DFT results

PtAgCu2 (Pmm2) by LAK -> density of states within about 0.4 eV of the Fermi energy 0.342 states/eV per atom
orthorhombic NaH2N, neutral Na_i defect, 32-atom cell, from the pure elements by DFT-PBEsol -> E_form 0.8 eV
InGaAsSb (Pmm2), neutral As_i defect, 32-atom cell by hybrid DFT (HSE06) -> max. atomic spin moment ms 0.085 μ_B
Si2GeN4 (P21/m), (010) surface plane, 5.9 Å film by revPBE -> CBM depth below vacuum 4.1 eV
BaThBr6 (Pmma), La_Th defect, 1 in 4 by rVV10 -> substitution energy 0.9 eV
zinc blende aluminum arsenide, (110) surface plane, 14.1 Å film by hybrid DFT (HSE06) -> computed electronic band gap 1.5 eV; vs experiment: bulk AlAs (F-43m): band gap = 2.16 eV (approximate)
hcp Al (P63/mmc), neutral H interstitial, 36-atom cell, from the pure elements by MACE-MPA-0 (machine-learned potential) -> E_form 0.6 eV
Sc5InN6 (C2/m), (100) surface plane, 9.5 Å film by DFT-PBE -> CBM depth below vacuum 2.9 eV
YSc2In2N5 (Immm), Si_N defect (next to 2 In and 4 Sc), 4% Si by PBE0 (remark: doubtful) -> computed largest Eg near the Fermi energy 1.495 eV
HfO2 (hafnium oxide) (P42/nmc), (100) surface plane, 10.8 Å film by DFT-PBEsol -> CBM depth below vacuum 2.1 eV; vs experiment: HfO2 (phase not stated): electron affinity = 2.7 eV
InAlN2 (Pmn21) by DFT-PBEsol -> V/N 13 Å3/atom
LiZnPSe4 (I-4) by DFT-PBEsol -> hole effective mass (harmonic mean over directions) 0.707 m_0
LaAuSb2 (P4/nmm) by DFT (LDA) -> density of states within about 0.4 eV of the Fermi energy 0.294 states/eV per atom
Te5Se (C2), (100) surface plane, 5.9 Å film by DFT (LDA) -> computed electronic band gap 0.3 eV
Au2Ag, (0001) thin film, about 14 Å thick ({111} on the underlying cubic axes), with Pd for the outermost Au by DFT-PBEsol -> work function φ 5.3 eV
Ta2NbC3 (P-3m1), neutral Ta_Nb defect, 24-atom cell by DFT-PBE -> density of states within about 0.4 eV of the Fermi energy 0.315 states/eV per atom
GaAl7 (Cmmm), Zn_Ga defect, 1 in 4 by DFT-PBEsol -> density of states within about 0.4 eV of the Fermi energy 0.400 states/eV per atom
SnSiO4 (C2) by DFT-PBE -> average distance d_avg from Sn to the 4 nearest atoms 1.954 Å
Si3C (P3m1), B_C defect, 1 in 9 by MACE-MPA-0 (machine-learned potential) -> substitution energy -0.4 eV
rock salt zirconium carbide, (001) surface plane, 14.1 Å film by optB88-vdW -> density of states within about 0.2 eV of the Fermi energy 0.163 states/eV per atom
Cd3Zn3S4Se2 (P3m1), Al_Cd defect (site 2 of 3), 1 in 9 by PBE0 (remark: doubtful) -> net spin magnetic moment per cell 0.000 μ_B, max. atomic spin moment ms 0.000 μ_B
GeSb2SeTe3 (R3m), under -1.5% of biaxial strain in the (0001) plane (on the ordered crystal's own axes) by rVV10 -> lattice parameter a 4.225 Å, length of lattice vector c 41.96 Å
A7 antimony by DFT-PBE (remark: doubtful) -> density of states within about 0.2 eV of the Fermi energy 0.086 states/eV per atom
AuCu3Sn4 (C2/m) by DFT (r2SCAN) (remark: doubtful: it includes the strain energy of another functional's geometry) -> formation energy from the elements 0.0 eV per atom